DFT results

rigid-ion Morse (force field) run on MgZnO2 in R3m, (11-20) surface, 4.9 Å film finished: surface energy per unit area = 1.29 J m-2